Calculated properties

| formula | symmetry | functional | remark | hydrogen adsorption energy minus chlorine adsorption energy calculated with the RPBE functional [eV] |
|---|---|---|---|---|
| orthorhombic NTi₂Zn | Cmcm, orthorhombic | RPBE | +1.44 eV on another face | 0.89 |